scalar-relativistic r²SCAN run on pair of neutral As and Xe atoms in vacuum, lowest-energy state found, μ > 0 for Xe(δ+) polarity finished: electric dipole moment at an internuclear distance of 0.7 Å = 0.05 D, electric dipole moment at an internuclear distance of 0.8 Å = 0.20 D, electric dipole moment at an internuclear distance of 0.9 Å = 0.95 D, electric dipole moment at an internuclear distance of 1 Å = 1.54 D, electric dipole moment at an internuclear distance of 1.1 Å = 1.90 D, electric dipole moment at an internuclear distance of 1.2 Å = 2.12 D
vdW-DF2 run on tricarbonyl(1,3-cyclohexadiene)ruthenium adsorbed on bare Ru(0001), coverage 0.99 per nm², reacted: split into RuC8H8O2 (on Ru) and CO (on Ru), 1 Ru-C bond opened (remark: the same calculation in r2SCAN+rVV10 missed its lab check; other products may be lower) finished: reactive adsorption energy relative to the gas-phase molecule (negative = exothermic) = -2.14 eV
binary-encounter-Bethe (BEB) theory on Hartree-Fock orbitals with an ωB97M-V threshold run on gaseous InMe3(OMe2), name: (dimethyl ether)trimethylindium (remark: not checked against measurements) finished: total ionisation cross section σ_ion for 70 eV electrons = 20.6 Å², total ionisation cross section σ_ion for 100 eV electrons = 20.2 Å², total ionisation cross section σ_ion for 200 eV electrons = 16.3 Å², total ionisation cross section σ_ion for 500 eV electrons = 9.75 Å², total ionisation cross section σ_ion for 1000 eV electrons = 5.97 Å²
PBEsol run on interstitial B at the (112)[1-10] symmetric tilt grain boundary in C11b MoSi2, one solute atom per 0.82 nm² (remark: not checked against measurements) finished: ΔE_seg for the preferred segregation site, vs an interstitial site in bulk MoSi2 (<0 = bound) = -1.81 eV